Simulation summary

formula & symmetry & system & theory & result \\
\hline
Mo2SeTe3 & P3m1, trigonal & -1% uniaxial strain along [0001] & rev-vdW-DF2 & computed lowest direct bandgap 0.836 eV \\
CaNb2V2O11 & R-3m, rhombohedral & - & r2SCAN & magnetic moment 0.0 μB per atom \\
Mg2HgZnO4 & P4/mmm, tetragonal & - & r²SCAN+rVV10 & near-Fermi-level density of states (DOS, window half-width ≈ 0.2 eV) 0.086 states/eV per atom \\
BePbSeS & Pmm2, orthorhombic & - & SevenNet-l3i5 (machine-learned potential) & mean atomic volume 24 Å³/atom \\
Tl3Ga3Se5Te & Cm, monoclinic & - & r²SCAN+rVV10 & mean atomic volume 29 Å³/atom \\
In4Te3S & Cmmm & +1.6% biaxial strain in the (001) plane, other dimensions held & PBE & elastic strain energy 2.772 meV atom⁻¹; avg. in-plane stress (+ = tension) 0.853 GPa \\
γ-TiCu & P4/nmm & -3% uniaxial strain along [001], other dimensions held & EAM (force field) & elastic strain energy 5.743 meV atom⁻¹; uniaxial stress (tension positive) -4.286 GPa \\
Sc3AlN4 & Pmmm, orthorhombic & +1.5% biaxial strain in the (100) plane & LDA & elastic strain energy 7.461 meV atom⁻¹; avg. in-plane stress (+ = tension) 7.589 GPa \\